{"formula": "α-quartz SiO2(10-10) with 7.6 vicinal silanols per nm²", "case": "etch step (*O)3Si(OH) + HF(g) + H2O(g) → (*O)3SiF + H2O(g) + H2O(g) (HF replacing OH, with H2O as the proton's relay), 1.31 nm² cell", "xc": "transition-state theory on rev-vdW-DF2//r2SCAN+rVV10", "remark": "r2SCAN+rVV10 missed its lab check on barriers; the products lie above the transition state; the saddle may be that of another motion", "log10 of the rate constant of crossing the barrier in s⁻¹ (from the adsorbed state, 25 °C)": -8.9, "log10 of the rate constant of crossing the barrier in s⁻¹ (from the adsorbed state, 250 °C)": 0.7, "log10 of the rate constant of crossing the barrier in s⁻¹ (from the adsorbed state, 600 °C)": 5.8}